Computed values

GW (G₀W₀@PBE) run on CaMgNH (I4_1md, tetragonal), biaxially strained by +1.5% in the (100) plane finished: calculated bandgap = 2.54 eV
PBE run on RhRu2Al3 (P-3m1) finished: ρλ along the c-axis = 10.02 10⁻¹⁶ Ω m²
vdW-DF-cx run on PtSTe (P3m1, trigonal), at 1.5 GPa finished: mean density of states in a window of roughly ±0.2 eV centred on E_F = 0.284 states/eV per atom, average electron speed at the Fermi level = 4.904 10⁵ m/s
EAM (force field) run on Ag2CoPb (Fm-3m, cubic) (remark: not the ground state) finished: atomic volume = 18.8 Å3/atom